Computed values

cobalt nickel germanide Co₃NiGe₈ in #5 / DFT (r2SCAN) / average distance between Co and its 9 nearest neighbours 2.462 angstrom